Simulation summary

Ca3TaO6 (C2/m), +1.5% biaxial strain parallel to (100) by MS-PBEl -> calculated band gap 0.00 eV
Cd2GeO4 (I4/mmm), using the Pb2GeO4 cell parameters by LDA -> reflectance at 589 nm 22.12 %, refractive index at 589 nm 2.567, extinction coefficient at 589 nm 0.678, refractive index at 193 nm 2.093, extinction coefficient at 193 nm 1.048